{"formula": "cubic KCdF3", "xc": "DFT (PBEsol)", "mean electron effective mass [electron masses]": 0.45}
{"formula": "B2PAs", "sg": "R3m, no. 160", "xc": "GFN1-xTB (tight binding)", "mean electron effective mass [electron masses]": 0.40}